Computed values

PW6B95-D3(BJ) on a saddle from the learned potential OrbMol-v2 predicts that the gas-phase abstraction In(CH3)3 + Br → In(CH2)(CH3)2 + HBr (remark: not checked against measurements; DFT didn't confirm this saddle) has an electronic energy of the doublet transition state relative to the separated reactants of 18.5 kJ/mol.

r²SCAN predicts that Li on Ga's site next to interstitial H in beta-Ga2O3 in C2/m (charge 0, at a 4-fold site of Ga, C1 symmetry, atom: the defect's H, with 1 O as neighbours) (remark: a nearby empty level may soften the modes too much) has an Einstein frequency along the stiffest axis (all other atoms fixed) of 3556 1/cm, a single-atom vibrational frequency along the axis of intermediate stiffness with all other atoms frozen of 816 1/cm and an Einstein wavenumber along the softest principal axis (all other atoms fixed) of 689 1/cm.

r2SCAN+rVV10//rev-vdW-DF2 predicts that the splitting of adsorbed MoF₆ into adsorbed MoF₅ and one F adatom on the Si-terminated (112) face of tetragonal MoSi₂ precovered with fluorine at an areal density of 7.3 atoms/nm² (1.24 nm² cell) (remark: the same calculation in rev-vdW-DF2 missed its lab check on clean surfaces' barriers; the surface itself rearranges; the layer rearranges into a higher form than its reference, and a lower one may exist; may include a further rebuilding of the surface; any barrier to entering the layer is left out; the saddle is mainly another motion than the bond's breaking) has an apparent activation energy relative to the gas-phase reactant of -1.20 eV.

r2SCAN+rVV10 gives a top Ga atom (originally bonded to 3 N and 3 F) carrying 1 H (the surface has 1 F fewer) on GaN(0001), with three F for every four top Ga atoms (1.40 nm² cell) (remark: the polar slab has an unscreened field) a Bader charge of the Ga atom of 1.49 e, an outward displacement Δz of the gallium atom of 0.05 Å, a length of the shortest bond between Ga and a surface atom of 1.97 Å and a number of bonds anchoring the gallium atom to the surface that remain of 3.